[r2SCAN+rVV10] CuAsTe [Pnma]: density = 6.06 g/cm³, cohesive energy = 3.28 eV/atom, states at Fermi level = 0.184 per eV per atom